DFT results

[HSEsol] lead fluoride [P212121]: computed VBM–CBM gap = 5.43 eV [experiment: PbF2 (phase not stated): band gap = 5.8 eV (300 K)]
[PBE] dicalcium nitride [R-3m], (11-20) facet, 5.4 Å slab: DOS near EF (about ±0.2 eV) = 0.626 states/eV per atom
[PBEsol] rocksalt magnesium selenide [Fm-3m], (001) facet, 16.3 Å slab: ionisation energy = 5.29 eV
[GFN1-xTB (tight binding)] Si6Ge5Sn [P3m1]: G_VRH = 36.59 GPa, modulus of elasticity (Hill average) = 94.19 GPa, stiffness matrix element C11 = 127.0 GPa, stiffness matrix element C12 = 48.30 GPa, stiffness matrix element C13 = 43.20 GPa, stiffness matrix element C33 = 141.2 GPa